Cs$_{3}$At$_{2}$IBr$_{3}$Cl$_{3}$ in Cm
functional: PET-MAD-S 1.6+D3(BJ) (machine-learned potential)
bulk modulus: 11 GPa

LiGeP in P3m1
functional: DFT-PBEsol
bulk modulus: 42 GPa

VSb$_{4}$ in C2/c
functional: DFT (r2SCAN)
remark: doubtful: it relaxed to a cell whose proportions differ from the given one's by over 8%
bulk modulus: 49 GPa

Al$_{5}$AsSb$_{4}$ in I-4
functional: DFT-PBEsol
bulk modulus: 57 GPa